formula	system	theory	remark	core-level Co 2p3/2 binding-energy shift (relative to Co bonded to 7 C in gaseous CoCp(CO)2, after adding the adsorbate-free surface's work function) [eV]	initial-state part of the Co 2p3/2 shift (relative to Co bonded to 7 C in gaseous CoCp(CO)2, after adding the adsorbate-free surface's work function) [eV]	final-state (screening) part of the Co 2p3/2 shift (relative to Co bonded to 7 C in gaseous CoCp(CO)2, after adding the adsorbate-free surface's work function) [eV]
clean Co(0001) surface	Co atom (in C5H5Co; bonded to 5 C, and to 3 Co of the surface) of the adsorbed product of the step Co(C5H5)(CO)* → Co(C5H5)* + CO* (earlier: CoCp(CO)2 dissociates at its bond to CO), surface coverage 1.19 nm⁻²	r2SCAN ΔSCF on r2SCAN+rVV10 geometries	not checked against measurements; the product may have lower forms; about the mean of a spin-split line; less sure for a transition metal in a compound	-2.98	0.52	-3.50